LAK on r2SCAN geometries gives a Ga atom (bonded to 5 O; 3.73 Å from the defect) at an O vacancy holding one H (charge +1; as H on metal; the missing O was bonded to 1 In and 3 Zn; nearest metals Zn at 1.9 Å, Zn at 1.9 Å, Zn at 2.3 Å, In at 2.4 Å and Ga at 3.6 Å) in melt-quenched amorphous InGaZnO4 (quench rate 270 K/ps) (remark: such values missed their lab check; a learned potential made the glass; the sign means little, as η is near 1) a ⁷¹Ga quadrupole coupling C_Q (eQV_zz/h) of -17.7 MHz. r2SCAN ΔSCF predicts that the Ti_Si–V_N complex in β-trisilicon tetranitride in P63/m (charge -1, on the N site with 3 Si at 1.73 Å, atom: N with 2 Si at 1.69 to 1.70 Å and 1 Ti at 1.96 Å, 2.0 Å from the defect) (remark: such values missed their lab check) has a N 1s XPS chemical shift vs. the equivalent site in the defect-free crystal of -1.50 eV, a N 1s core-level binding energy shift relative to the average over N sites in the perfect crystal of -1.40 eV, a N 1s initial-state CLS vs. the equivalent site in defect-free bulk of -1.13 eV and a core-hole screening component of the nitrogen 1s XPS chemical shift vs. the same crystallographic site in the defect-free crystal of -0.37 eV. harmonic transition-state theory on RPBE//rev-vdW-DF2 gives the reaction H2* + F* → HF* + H* on Al-terminated γ-TiAl(110) (remark: only an estimate, as no saddle converged) a common logarithm of the rate constant of the forward reaction in s⁻¹ per site, at 200 °C and unit coverages of -1.9, a common logarithm of the rate constant of the forward reaction in s⁻¹ per site, at 300 °C and unit coverages of 0.4, a common logarithm of the rate constant of the forward reaction in s⁻¹ per site, at 400 °C and unit coverages of 2.0 and a log10 of the reverse reaction rate per site in s⁻¹ at unit coverages and 300 °C of 7.9. LDA gives w-AlN:Y with Y at 8.33% of cation sites ((0001) epitaxial film, +1% biaxial strain, alloy modeled by one Al44Y4N48 SQS) (remark: not checked against measurements) a static relative permittivity εr normal to c at constant strain of 8.93 and a static dielectric tensor component ε33 at fixed strain of 10.99. B2GP-PLYP-D3(BJ)//ωB97X-D3(BJ) gives gaseous SiF(OH)2 (name: fluorodihydroxosilicon) (remark: not checked against measurements) a VIE of 8.95 eV, an adiabatic ionization energy of 7.40 eV, an E(neutral) − E(anion) with both at the neutral equilibrium geometry of 0.86 eV, an AEA of 1.56 eV and a vertical detachment energy (VDE) of the anion of 2.54 eV. r2SCAN predicts that a freestanding 3.07-nm-thick (111)-oriented thin film of cubic cobalt disilicide in Fm-3m ([1-21] transport at 300 K, 30 atomic layers, two Si-terminated surfaces with an as-cut outer Si–Co interlayer distance of 0.77 Å) (remark: not checked against measurements) has a ballistic conductance per unit width at E − EF = -0.2 eV of 31.2 G₀/nm, a ballistic conductance per unit width at E − EF = -0.1 eV of 30.4 G₀/nm, a ballistic conductance per unit width at E − EF = +0.1 eV of 28.9 G₀/nm and a ballistic conductance per unit width at E − EF = +0.2 eV of 26.9 G₀/nm. PBE0-D3(BJ) predicts that the gas-phase reaction LaCl2I → LaCl2 + I (remark: not checked against measurements) has a bond-breaking enthalpy at 298 K of 373.6 kJ mol⁻¹ and a ΔS_rxn at 298 K and 1 bar of 118 J/(mol K). DD-PBE0 predicts that fluorine substituting for oxygen in amorphous indium gallium oxide with In:Ga = 1:2 (at the position of a host O atom formerly bound to Ga (1.87 Å), Ga (1.88 Å) and Ga (2.04 Å)) (remark: a learned potential made the glass; not checked against measurements; one site in one model) has an incorporation energy of ½F2 into the O vacancy (initial charge 0, final charge +1, Fermi energy at the CBM, negative if exothermic) of -4.11 eV and an incorporation energy of ½F2 into the O vacancy (initial charge +2, final charge +1, Fermi energy at the CBM, negative if exothermic) of -4.66 eV. r2SCAN predicts that the Co_Mo defect in tetragonal dimolybdenum nitride in I41/amd has a q_Bader(Co) of 0.36 e, a local magnetic moment on Co of 1.63 μB, a relaxation volume of -1.9 Å^3 and a shortest cobalt-nitrogen distance of 2.10 Å. r2SCAN ΔSCF gives an O atom (bonded to 1 Ti at 1.78 Å and 1 Zr at 2.04 Å with an angle of 149°; 2.0 Å from the defect's centre; 2.0 Å into the monoclinic ZrO2(010) from the electrode's outer plane) at a Ti vacancy (in the electrode's outer plane) in a stack of monoclinic ZrO2(010) between TiN(001) electrodes with 5.5 more O per nm² (remark: atoms' shifts narrowly missed their lab check; one small model of the interface; includes a wider rearrangement of the stack; atoms move off their sites; the shift's zero is unsure by a few tenths of an eV) an oxygen 1s core-electron binding energy relative to its average between 3 and 5.5 Å from the metal in defect-free monoclinic ZrO2(010) of -0.32 eV. PBEsol predicts that the Al_i defect in polar orthorhombic hafnium(IV) oxide in Pca21 (in the lowest-lying minimum on its diffusion path) (remark: not checked against measurements) has a P_min (q = +1, EF at VBM), lowest principal value of the elastic dipole tensor Pij (P > 0 for expansion) of 9.3 eV, an elastic dipole P_mid (intermediate eigenvalue, positive for outward expansion of the crystal), charge +1, EF = VBM of 12.3 eV and a highest principal component of the elastic dipole tensor, P_max (charge state +1, Fermi level at the valence band maximum, positive for expansion of the host) of 21.8 eV. optB88-vdW//r2SCAN+rVV10 predicts that the reaction O-H* + MoO2Br2 → O-MoO2Br* + HBr at a full inhibitor layer of bis(dimethylamino)dimethylsilane (bound by SiMe2(NMe2)2 + H* → SiC4H12N* + C2H7N; 2.1 per nm²) on amorphous SiO2 with 4.1 OH/nm² (1.45 nm² supercell) (remark: not checked against measurements; an unconfirmed saddle; one patch of a glass that a learned potential made; the slab has a lower form) has a ΔE‡ relative to the separated reactants of -0.03 eV, a surface reaction barrier starting from the adsorbed state of 0.80 eV and a transition-state energy difference between the inhibited and uninhibited surfaces (inhibited − uninhibited, each at its best site) of -0.04 eV. detailed balance with unit sticking on rev-vdW-DF2 gives adsorbed O2 on the Si termination of C49-TiSi2(021) (indexed with a < c < b) (remark: this method missed its lab check on binding energies; some starts fell apart, so it may be short-lived) a log10 of the desorption rate constant in s⁻¹ at 200 °C of -12.9, a log10 of the desorption rate constant in s⁻¹ at 300 °C of -7.8 and a log10 of the desorption rate constant in s⁻¹ at 400 °C of -4.3. transition-state theory with Eckart tunneling on ωB97M-V//ωB97X-D3(BJ) gives the gas-phase reaction MoO2Br2 + Si(OH)(NH2)3 → MoO(OSi(NH2)3)(OH)Br2 (second reactant: a molecular model of a silanol on nitride; surface modeled: silicon nitride) (remark: not checked against measurements; another of the model's groups binds in the highest saddle, which may lie too low; part of the path wasn't followed, so the barrier may be higher) a decadic logarithm of the fraction of reactive collisions in the infinite-pressure limit at 100 °C of -9.0, a decadic logarithm of the fraction of reactive collisions in the infinite-pressure limit at 200 °C of -8.8, a decadic logarithm of the fraction of reactive collisions in the infinite-pressure limit at 300 °C of -8.6 and a decadic logarithm of the fraction of reactive collisions in the infinite-pressure limit at 400 °C of -8.5. ωB97X-D3(BJ) predicts that gaseous GaHBr2 (name: dibromohydridogallium) has a Ga Hirshfeld charge of 0.44 e, a H Hirshfeld charge of -0.08 e and a q_Hirshfeld per Br atom of -0.18 e. r2SCAN gives vacant O site near the boundary between non-crystalline HfO2 and non-crystalline In3GaZn2O8 (at a depth of 1.7 Å in amorphous In3GaZn2O8 from interface 1, with 1 Ga, 2 In and 1 Zn nearest neighbors) (remark: one site in one model; shallow levels aren't counted; a nearby site is lower; a lower state of another sort isn't counted; a lower structure may be missing) an equilibrium charge state for EF = E_VBM of a-In3GaZn2O8 of 2 e and a most stable charge state when EF lies at the CBM of a-In3GaZn2O8 of 0.00 e.